Calculated properties

Formula & Symmetry & Case & Functional & Remark & Highest phonon wavenumber at q = 0 (without LO–TO splitting) [cm-1] \\
\hline
Li2TiCl6 & R-3 & on the lattice of Li2HfCl6 & rVV10 & without LO-TO splitting & 351 \\
cubic PdNb$_3$ & Pm-3n, no. 223 & - & r2SCAN meta-GGA & without LO-TO splitting & 244 \\
Nb2VMo & F-43m & - & DFT (PBEsol) & without LO-TO splitting & 259 \\
hexagonal Al$_4$MgSr & P6/mmm, no. 191 & - & PET-MAD-S 1.6 (machine-learned potential) & without LO-TO splitting & 318 \\
orthorhombic Pd$_2$CaAsP$_3$ & Imm2, no. 44 & - & DFT (PBEsol) & without LO-TO splitting & 512 \\
rhombohedral ordered In$_{0.5}$Ga$_{0.5}$P$_{0.25}$As$_{0.75}$ & R3m, no. 160 & +3% biaxial strain in the (10-10) plane & DFT (PBEsol) & without LO-TO splitting & 301 \\
rhombohedral Lu$_2$N & R-3m, no. 166 & - & r²SCAN+D3(BJ) & without LO-TO splitting & 411 \\
monoclinic Ni$_2$CoPt$_6$Zn$_3$ & C2/m, no. 12 & - & r2SCAN meta-GGA & without LO-TO splitting & 235 \\
ZrMoZn4 & F-43m & +1% biaxial strain in the (111) plane, other dimensions held & DFT (PBEsol) & without LO-TO splitting & 318 \\
tetragonal ZnMn$_2$Au & I-4m2, no. 119 & - & r2SCAN meta-GGA & not the ground state; without LO-TO splitting & 225 \\
trigonal CuLuS$_2$ & P3m1, no. 156 & - & HSE06 hybrid DFT & without LO-TO splitting & 338 \\
P2Se & P21/m & -0.75% biaxial strain in the (001) plane & rVV10 & without LO-TO splitting & 439 \\
MgLuCu3Ag & R3m & - & HSE06 hybrid DFT & without LO-TO splitting & 252 \\
cubic AuNiTe & F-43m, no. 216 & - & HSE06 hybrid DFT & without LO-TO splitting & 179 \\
orthorhombic HfCu$_2$Rb$_2$S$_4$ & C222, no. 21 & - & r2SCAN meta-GGA & without LO-TO splitting & 387 \\
orthorhombic SnPb$_2$Se$_3$ & Immm, no. 71 & - & DFT (PBEsol) & without LO-TO splitting & 133 \\